First-principles data

## monoclinic HfO2, La_Hf–Li_i complex, charge +1, spin 1/2, about C1 symmetry, nucleus: Hf with 7 O at 1.99 to 2.26 Å, 2.23 Å from the atom with the most spin
DD-PBE0 on HSE06 geometries results
remark: the isotropic part lacks core polarization
¹⁷⁷Hf isotropic hyperfine parameter a_iso: -19.3 MHz
axial part (A∥ − A_iso)/2 of the ¹⁷⁷Hf hyperfine tensor: -0.81 MHz